First-principles data

Formula, Space group, Method, Remark, Magnetic moment [μB/atom]
Si7P3H13, "R3, rhombohedral", DFT-r2SCAN, -, 0.00
Ag2RuTaO6, "C2/c, monoclinic", DFT-r2SCAN, -, 0.00
Ga2SnS4, "P3m1, trigonal", r2SCAN+rVV10, -, 0.00
AcSeBr, P21/c, r2SCAN+rVV10, -, 0.00
cubic magnesium hexafluorozirconate, -, DFT-PBE, -, 0.00
strontium copper tellurate, "I4/m, tetragonal", DFT-r2SCAN, -, 0.00
Li14Sr2Ga3, "R32, rhombohedral", DFT-PBEsol, -, 0.00
Mn2Fe6O11, "P2, monoclinic", r2SCAN+rVV10, -, 0.00
mattagamite (cobalt ditelluride), -, r2SCAN+rVV10, -, 0.33
mariinskite (beryllium chromite), -, r2SCAN+U, -, 0.00
MgAuSb, "F-43m, cubic", DFT-r2SCAN, -, 0.00
YFeBr, "P-3m1, trigonal", r2SCAN+rVV10, the magnetic order is undecided, 0.39
TlMnCrTe2, I-4m2, DFT-r2SCAN, -, 0.00
K2NbVCl6, "P-3m1, trigonal", r2SCAN+rVV10, -, 0.00
LaMgGeH, "P-6m2, hexagonal", DFT-PBE, -, 0.00
NaMn4HO4, "I-4, tetragonal", DFT-HSE06, -, 0.00
ordered Bi2Te1.25S1.75, "R3m, rhombohedral", DFT-PBE, -, 0.00
Sr2BC2N2(CN), R3m, DFT-r2SCAN, -, 0.00
Ni3P, I-4, DFT-r2SCAN, -, 0.00
carbon dioxide, "P-3m1, trigonal", r2SCAN+D4, -, 0.00
CaCdSb2, "P21/m, monoclinic", r2SCAN+rVV10, -, 0.00
LiMoN2, R3m, r2SCAN+rVV10, the magnetic order is undecided, 0.07
Co5Pd4H, "I4/mmm, tetragonal", DFT-r2SCAN, -, 1.08
K2Sr2CuO2(CO3)2, "Cmce, orthorhombic", DFT-r2SCAN, -, 0.00
GdRh5Tl4, "P4/m, tetragonal", DFT-r2SCAN, -, 0.70
NbZn, R-3m, r2SCAN+rVV10, -, 0.00
BaBi2F8, "P1, triclinic", DFT-PBE, -, 0.00
Mg2(BO3)F, Pna21, r2SCAN+U, -, 0.00
K4ZnAs2, R-3m, DFT-PBE, -, 0.00
Cs2Sn2S5, "R3, rhombohedral", r2SCAN+rVV10, -, 0.00
cesium metaphosphate, "P21, monoclinic", DFT-r2SCAN, -, 0.00
Mg2AgAlGe2, "P-4m2, tetragonal", DFT-PBE, -, 0.00